Calculated properties

Calculations on Hf6Ge2B (P-62m) with DFT (r2SCAN) yield a mean atoms-in-molecules (AIM) charge on Hf of 0.96 e, a mean atoms-in-molecules (AIM) charge on Ge of -1.86 e and a mean atoms-in-molecules (AIM) charge on B of -2.06 e.
With DFT (r2SCAN), we obtain for Cs3B12H12Br (R-3m) a mean atoms-in-molecules (AIM) charge on Cs of 0.87 e, a mean atoms-in-molecules (AIM) charge on B of 0.50 e, a mean atoms-in-molecules (AIM) charge on H of -0.65 e and a mean atoms-in-molecules (AIM) charge on Br of -0.83 e.
Calculations on ordered Mg0.2Zn0.8Pt3 (P4/mmm) with DFT (r2SCAN) yield a mean atoms-in-molecules (AIM) charge on Mg of 1.66 e, a mean atoms-in-molecules (AIM) charge on Pt of -0.33 e and a mean atoms-in-molecules (AIM) charge on Zn of 0.81 e.
With DFT (r2SCAN), we obtain for Ag2Ba3Ge3 (Cmcm) a mean atoms-in-molecules (AIM) charge on Ba of 1.25 e, a mean atoms-in-molecules (AIM) charge on Ag of -0.50 e and a mean atoms-in-molecules (AIM) charge on Ge of -0.91 e.
With r2SCAN+rVV10, we obtain for Ba2ScNpSe6 (P21/c) a mean atoms-in-molecules (AIM) charge on Ba of 1.49 e, a mean atoms-in-molecules (AIM) charge on Sc of 1.80 e, a mean atoms-in-molecules (AIM) charge on Np of 1.87 e and a mean atoms-in-molecules (AIM) charge on Se of -1.11 e.
With DFT (r2SCAN), we obtain for Au4La3Ba (Pm) a mean atoms-in-molecules (AIM) charge on Ba of 1.17 e, a mean atoms-in-molecules (AIM) charge on La of 1.47 e and a mean atoms-in-molecules (AIM) charge on Au of -1.40 e.
Calculations on PdY4Se2S (P2/m) with DFT (r2SCAN) yield a mean atoms-in-molecules (AIM) charge on Y of 1.74 e, a mean atoms-in-molecules (AIM) charge on Pd of -2.16 e, a mean atoms-in-molecules (AIM) charge on Se of -1.56 e and a mean atoms-in-molecules (AIM) charge on S of -1.68 e.
Calculations on MoRbF4 (P21/c) with r2SCAN+U yield a mean atoms-in-molecules (AIM) charge on Rb of 0.92 e, a mean atoms-in-molecules (AIM) charge on Mo of 2.18 e and a mean atoms-in-molecules (AIM) charge on F of -0.78 e.
Calculations on RhBa2P (R3m) with r2SCAN+rVV10 yield a mean atoms-in-molecules (AIM) charge on Ba of 0.85 e, a mean atoms-in-molecules (AIM) charge on Rh of -0.70 e and a mean atoms-in-molecules (AIM) charge on P of -1.00 e.
Calculations on PdZr6P2 (P-62m) with DFT (r2SCAN) yield a mean atoms-in-molecules (AIM) charge on Zr of 1.02 e, a mean atoms-in-molecules (AIM) charge on Pd of -2.18 e and a mean atoms-in-molecules (AIM) charge on P of -1.97 e.
Calculations on MnCaSrS3 (Pnma) with DFT (r2SCAN) yield a mean atoms-in-molecules (AIM) charge on Sr of 1.54 e, a mean atoms-in-molecules (AIM) charge on Ca of 1.55 e, a mean atoms-in-molecules (AIM) charge on Mn of 1.13 e and a mean atoms-in-molecules (AIM) charge on S of -1.40 e.
With DFT (r2SCAN), we obtain for Ca3Mg7Zn4 (C2/m) a mean atoms-in-molecules (AIM) charge on Ca of 1.33 e, a mean atoms-in-molecules (AIM) charge on Mg of 0.98 e and a mean atoms-in-molecules (AIM) charge on Zn of -2.72 e.
With DFT (r2SCAN), we obtain for TiAg2SrF8 (P2/m) a mean atoms-in-molecules (AIM) charge on Ag of 0.81 e, a mean atoms-in-molecules (AIM) charge on Sr of 1.75 e, a mean atoms-in-molecules (AIM) charge on Ti of 2.53 e and a mean atoms-in-molecules (AIM) charge on F of -0.74 e.
With r2SCAN+rVV10, we obtain for Np2PaCs3S6 (C2/m) a mean atoms-in-molecules (AIM) charge on Cs of 0.75 e, a mean atoms-in-molecules (AIM) charge on Pa of 2.14 e, a mean atoms-in-molecules (AIM) charge on Np of 1.81 e and a mean atoms-in-molecules (AIM) charge on S of -1.34 e.
With DFT (r2SCAN), we obtain for AlGa3Ni9Mn3 (Pm-3m) a mean atoms-in-molecules (AIM) charge on Mn of 0.64 e, a mean atoms-in-molecules (AIM) charge on Ni of -0.49 e, a mean atoms-in-molecules (AIM) charge on Ga of 0.27 e and a mean atoms-in-molecules (AIM) charge on Al of 1.72 e.
Calculations on Ti4Ni3Rh (R-3m) with DFT (r2SCAN) yield a mean atoms-in-molecules (AIM) charge on Ti of 1.34 e, a mean atoms-in-molecules (AIM) charge on Ni of -1.25 e and a mean atoms-in-molecules (AIM) charge on Rh of -1.62 e.